{"compound": "hexagonal BaLiP", "space_group": "P63/mmc", "method": "DFT-PBEsol", "calculated energy gap [eV]": 0.87}
{"compound": "triclinic ClI5In2KY", "space_group": "P1", "method": "DFT-r2SCAN", "calculated energy gap [eV]": 3.00}
{"compound": "trigonal S3Se3Sn2Zr", "space_group": "P3m1", "system": "+1.5% uniaxial strain along [11-20], other dimensions held", "method": "GW (G₀W₀@r2SCAN)", "calculated energy gap [eV]": 1.41}
{"compound": "orthorhombic AlF5KRb", "space_group": "Pmmm", "system": "+1.5% shear strain between [010] and [100]", "method": "DFT-r2SCAN", "calculated energy gap [eV]": 7.28}
{"compound": "rhombohedral Al5As2N2P", "space_group": "R3m", "system": "at 4 GPa", "method": "N12", "calculated energy gap [eV]": 0.00}
{"compound": "tetragonal Al2CaTe4", "space_group": "P4/nbm", "method": "ωB97X", "calculated energy gap [eV]": 6.12}
{"compound": "tetragonal LiPSr", "space_group": "P4/nmm", "method": "SOGGA", "calculated energy gap [eV]": 0.63}
{"compound": "triclinic AgBr12Ta2", "space_group": "P-1", "method": "HSE12", "calculated energy gap [eV]": 0.00}